We ran r2SCAN+rVV10 on the reaction Si-O + H2O → Si-OH + H-O of one molecule with one Si-O bond in TiSi2O6 in the amorphous state (in the activated complex for reaction at Si in 4-fold O coordination, cleaving a typical 1.61 Å bond to O that links 2 Si at an angle of 155°) (remark: a learned potential made the glass; other bonds change too) and found that its net Bader charge of the silicon atom under attack is 3.25 e, its Bader charge on the leaving O atom is -1.55 e, its net Bader charge on the reacting molecule's O is -1.35 e and its Bader charge on the transferred H atom is 0.66 e.
We ran PBE0-D3(BJ) on r2SCAN+rVV10 geometries on the reaction Si-O + H2 → Si-H + H-O of one molecule with one Si-O bond in SiOₓ (amorphous, x = 1.75, cell formula Si40O70) (site selected for a low-lying product state, Si–O distance 1.63 Å, first shell of 4 O for the attacked Si and 2 Si for the leaving O, Si–O–Si = 139°) (remark: not checked against measurements; the glass is a bond-switching model) and found that its ΔE(free molecule + empty glass → pre-reaction complex) is -0.13 eV.
When interstitial Cl in amorphous In-Ga-Zn oxide (In:Ga:Zn = 1:1:4) (at a site where it rests at charge -1 as a chloride ion, with Cl bonded to Zn at 2.32 Å, Zn at 2.67 Å, Fermi level at the conduction band minimum, against ½Cl2) is calculated with HSE06 (relaxed in HSE06) (remark: a learned potential made the glass; not checked against measurements; one site in one model), the defect formation energy E^f[X^q] for q = -1 is -1.40 eV.
When an In atom (bonded to 4 O at 2.03 to 2.12 Å) in non-crystalline In–Ga–Zn oxide with [In]:[Ga]:[Zn] = 10:1:1 (melt-quench model no. 6, without defects) is calculated with r2SCAN with semicore states (remark: such values missed their lab check, which had only other elements; a learned potential made the glass), the quadrupole coupling constant C_Q of ¹¹⁵In is -251 MHz.
We ran r2SCAN+rVV10 on the reaction Si-C + HBr → Si-Br + H-C of one molecule with one Si-C bond in hydrogen-free silicon oxycarbide glass with 9 atomic percent carbon (simulated as Si42C10O64) (reacted structure, one 1.85 Å bond chosen as representative, attacked Si (3 O, 1 C), leaving C (4 Si, at 106°, 114° and 122° to the bond)) (remark: the glass is a bond-switching model) and found that its net Bader charge of the silicon atom under attack is 3.12 e, its Bader charge on the leaving C atom is -2.12 e, its net Bader charge on the reacting molecule's Br is -0.67 e and its Bader charge on the transferred H atom is 0.08 e.
When a C atom (bonded to 3 H and N; C-N 1.46 Å; one of 8 alike) of intact adsorbed Ta(NMe2)5 on (111) surface of iridium with 25% of its fcc hollows occupied by oxygen in a 2×2 superstructure (adsorbate coverage of 0.98 per nm²) is calculated with RPBE ΔSCF on r2SCAN+rVV10 geometries (remark: not checked against measurements; at best metastable, as a reacted form is lower), the C 1s BE shift (adsorbate-free surface WF added, ref. C bonded to 3 H and N in PDMAT gas) is 0.28 eV.
When a Ga atom (bonded to 4 O at 1.79 to 1.87 Å) in amorphous Ga-Zn oxide (Ga:Zn = 5:1) (defect-free, quenched sample 7) is calculated with LAK on r2SCAN geometries (remark: such values missed their lab check; a learned potential made the glass), the ⁷¹Ga C_Q is -16.6 MHz.
When a Ti substitutional on Hf paired with an Al substitutional on Hf in HfZrO4 (HZO) (space group Pc, #7) (polar orthorhombic phase, Hf and Zr in alternate (001) planes, charge 0, spin 1/2, about C1 symmetry, nucleus: Ti with 7 O at 1.84 to 2.71 Å, part of the defect, 2.71 Å from the atom with the most spin) is calculated with HSE06 hybrid DFT (remark: transition-metal guests' couplings missed their lab check; a lower, rearranged state exists), the ⁴⁷Ti isotropic hyperfine coupling constant is 0.97 MHz and the ⁴⁷Ti anisotropic hyperfine coupling b (A∥ = a + 2b) is -0.07 MHz.
We ran rev-vdW-DF2 on the reaction Sc(Me-amd)3* → Sc(Me-amd)2* + Me-amd* on Al/Sc-terminated Al3Sc(111) precovered with 6.9 H per nm² (2.03 nm² cell, Me-amd: N,N'-dimethylacetamidinate) (remark: this method missed its lab check on clean surfaces' barriers; the layer rearranges into a higher form than its reference, and a lower one may exist; the search may have missed a lower arrangement of the layer; it binds differently on the clean surface) and found that its E_TS(covered) − E_TS(clean), both relative to the gas phase is 0.77 eV.
We ran RPBE//rev-vdW-DF2 on adsorbed SiBr2CH3 on Sc–Si-terminated ScSi(010) (lattice constants ordered c < a < b) (remark: the same calculation in rev-vdW-DF2 missed its lab check; some starts fell apart, so it may be short-lived) and found that its formation energy ΔE_f with respect to gaseous CH4, SiH4, HBr and H2 is -2.06 eV.
We ran r2SCAN on HSE06 geometries on a missing O atom paired with a Mg substitutional on Ti in rutile titanium dioxide (space group P42/mnm, #136) (charge -1, spin 1/2, about C1 symmetry, nucleus: Ti with 6 O at 1.91 to 2.03 Å, 3.53 Å from the atom with the most spin, mean of 2 alike) (remark: hardly checked against measurements for such a metal; the orbital term is left out, and may be large; in a test radical the isotropic part was over 25% off the all-electron value) and found that its ⁴⁷Ti anisotropic hyperfine coupling b (A∥ = a + 2b) is -0.38 MHz.
When a vanadium substitutional on Hf in zircon-type hafnium silicate (ground-state configuration in each charge state) is calculated with DD-r2SCAN (remark: not checked against measurements), the relaxation volume for q = -1, E_F at the VBM is -2.1 Å3 and the V_rel (q = -1, E_F = CBM) is -6.0 Å3.
We ran HSE06 hybrid DFT on interstitial F paired with a Sn substitutional on Ga in wurtzite gallium nitride (space group P63mc, #186) (charge +1, spin 1/2, about C1 symmetry, nucleus: Ga with 4 N at 1.94 to 1.95 Å, 1.95 Å from the atom with the most spin) and found that its ⁶⁹Ga quadrupole coupling constant is 16.8 MHz, its nuclear quadrupole coupling asymmetry η is 0.67, its Voronoi spin population of the atom is -0.007 electrons, its integrated s spin density inside the atomic PAW sphere is -0.004 electrons, its net p-electron spin within the atom's projector augmented-wave sphere is -0.010 electrons and its d contribution to the site's PAW-sphere spin magnetisation is 0.004 electrons.
When cleavage of hydrogen from surface-bound AlH2(CH2CHCH2), with AlH(CH2CHCH2) and H both staying adsorbed, on NiAl(100) terminated by aluminum is calculated with r2SCAN+rVV10//rev-vdW-DF2 (remark: the same calculation in rev-vdW-DF2 missed its lab check), the energy barrier for the surface reaction from the adsorbed initial state is 0.58 eV and the transition-state energy referenced to the vapour-phase reactant is -3.00 eV.
We ran HISS on interstitial H paired with an Al substitutional on Si in 4H-silicon carbide (Si(k) site, total magnetization 1 μ_B (q = -1) and 0 μ_B (q = -2)) (remark: one charge is never the lowest (negative U); the pair isn't bound at some charges; such values missed their lab check) and found that its vertical emission energy for radiative electron capture at charge state -1 is 0.83 eV, its vertical photoionization energy for electron emission from charge state -2 is 2.56 eV, its E_em^vert (h⁺ capture, initial q = -2) is 1.12 eV and its optical ionization energy (vertical) for hole detrapping from charge -1 is 2.85 eV.
We ran DFT (PBEsol) on one adsorbed Sn atom on an Rh(100) substrate (remark: the same calculation in r2SCAN+rVV10 missed its lab check on barriers) and found that its ΔE_hop, easy direction is 0.745 eV.
We ran B3LYP-D4/C-PCM on the second transition state in the aqueous cleavage of the Si-Si bond of SiH(OSiH3)(SiH3)-SiH3 (a cluster model of silicon's native oxide) by water (helped by H3PO4) (3 further explicit waters, etchant at 1 mol/L, associative path; at this point: Si-Si breaks) and found that its Si-Si bond distance (bond to the leaving group) is 3.298 Å and its unsigned wavenumber of the imaginary mode is 82 cm⁻¹.
When an O atom (bonded to 3 In; 3.45 Å from the defect) at an O vacancy holding two H (charge 0; as two H on metals; the missing O was bonded to 4 In; nearest metals In at 2.1 Å, In at 2.2 Å, In at 2.4 Å, In at 2.6 Å and In at 3.8 Å) in non-crystalline In–Ga–Zn oxide with [In]:[Ga]:[Zn] = 3:1:1 is calculated with HSE06 on r2SCAN geometries (remark: such values missed their lab check; a learned potential made the glass; the structure isn't a minimum in HSE06), the ¹⁷O QCC (C_Q) is 5.87 MHz.
When the second intermediate in the aqueous cleavage of the Si-N bond of SiF3-NHSi(NH2)3 (a cluster model of silicon nitride) by HF with H3O⁺ (3 further explicit waters, etchant at 1 mol/L, its parts already together, associative path; at this point: adduct) is calculated with ωB97M-V/SMD//B3LYP-D4, the Wiberg bond order (WBO) of the silicon–nitrogen bond to the leaving group is 0.47, the intrinsic atomic orbital partial charge on the central silicon atom is 2.07 e and the IAO partial charge of the leaving nitrogen atom is -0.98 e.
We ran harmonic transition-state theory on optB88-vdW//rev-vdW-DF2 on the conversion of surface-bound N2H4 to surface-bound NH2NH and one H adatom on Mo(321) with acac preadsorbed at an areal density of 1.8 nm⁻² (1.67 nm² cell, acac: acetylacetonate) (remark: the same calculation in rev-vdW-DF2 missed its lab check on clean surfaces' barriers; the layer has a lower arrangement that the search missed) and found that its log10(k_f/s⁻¹) at 200 °C is 8.2, its log10(k_f/s⁻¹) at 300 °C is 9.0, its log10(k_f/s⁻¹) at 400 °C is 9.6 and its lg(k_rev/s⁻¹) at 300 °C, site-normalised, unit coverages is -1.5.
When the reaction Ni(CH2CHCH2)2* + H* → Ni(CH2CHCH2)* + CH3CHCH2* on Ni-terminated δ-Ni2Si(100) (axes b < a < c) precovered with 7.6 H per nm² (slab cell with a surface area of 1.05 nm²) is calculated with harmonic transition-state theory on RPBE//rev-vdW-DF2 (remark: the layer rearranges into a higher form than its reference, and a lower one may exist; may be too fast, as any rise to the separated fragments isn't counted), the 200 °C forward rate constant per site at unit coverages, log10(k/s⁻¹) is 4.7, the 300 °C forward rate constant per site at unit coverages, log10(k/s⁻¹) is 6.1 and the 400 °C forward rate constant per site at unit coverages, log10(k/s⁻¹) is 7.0.
We ran PBEsol on HSE06 geometries on interstitial H paired with interstitial H in cubic yttrium oxide (charge -1, spin 1/2, about C3 symmetry, nucleus: H with 4 Y at 2.31 Å and 6 O at 2.54 to 2.59 Å, part of the defect, 4.17 Å from the atom with the most spin) (remark: this charge is never the stable one) and found that its isotropic hyperfine constant a of the ¹H nucleus is 0.71 MHz, its axial component b of the ¹H hyperfine tensor (with A∥ = a + 2b) is 0.80 MHz and its Voronoi spin population of the atom is 0.000 electrons.
When the reaction 2 Ni(iPr-dad)2(g) + 3 Al(CH3)3(g) → Ni2Al3(s) + 11 CH3CCH(g) + 8 HCN(g) + 39/2 H2(g) (iPr-dad: 1,4-diisopropyl-1,4-diazabutadiene) is calculated with ωB97M(2) with measured sublimation enthalpies and rev-vdW-DF2's formation energy of the solid (remark: the same calculation in ωB97M-V missed its lab check), the 298 K reaction enthalpy is 32.07 eV.
When a Zr substitutional on Hf paired with a S substitutional on O in monoclinic hafnium oxide (ground-state configuration in each charge state) is calculated with r2SCAN meta-GGA (remark: the supercell may bias an open shell's anisotropy; not checked against measurements), the lowest of the three principal elastic dipole components, charge -1, Fermi level pinned to the VBM (positive = lattice dilation) is 2.4 eV, the intermediate principal component of the defect elastic dipole in charge state -1, Fermi energy at the valence-band maximum, positive for a defect that expands the host is 12.4 eV and the P_1 in the -1 charge state for E_F = E_v (elastic dipole principal values ordered P_1 ≥ P_2 ≥ P_3, positive for dilatation of the crystal) is 22.9 eV.